First-principles data

crystal; symmetry; system; method; remark; result
trigonal tungsten molybdenum titanium telluride (W2MoTiTe8); P3m1; -; PBEsol+DMFT; -; "maximum long-time d-shell magnetic moment in the paramagnetic phase 0.095 μB; highest instantaneous on-site magnetic moment of the d electrons 1.793 μB; mass enhancement m*/m 1.121"
tetragonal lead tin sulfide (PbSnS2); P4/mmm; -; LDA; -; V/N 24.2 Å³ per atom
PuPt2Si2; P4/nmm; +1% biaxial strain in the (001) plane; PBEsol; not the ground state; V/N 17.2 Å³ per atom
cubic CsCdCl3; Pm-3m; -; MACE-MPA-0 (machine-learned potential); -; bulk modulus B 26 GPa